formula & symmetry & theory & mean bond length at the In site for 12-fold coordination [Å] \\
\hline
MgIn7La4Pt2Li2 & P1 & r²SCAN & 3.260 \\
Mg$_2$GaInZn$_4$ & P-1 & r²SCAN & 3.017 \\